{"formula": "monoclinic hafnium(IV) oxide", "case": "tin–vacancy defect pair (Sn_{Hf}–v_{Hf})", "xc": "DFT (r2SCAN)", "remark": "the host may rearrange around Sn_Hf–v_Hf(0); Sn_Hf–v_Hf can rearrange into a lower defect; the host may rearrange around v_Hf(0)", "binding energy (positive if they attract) (Sn_Hf(0) + v_Hf(0) → Sn_Hf–v_Hf(0)) [eV]": -0.55}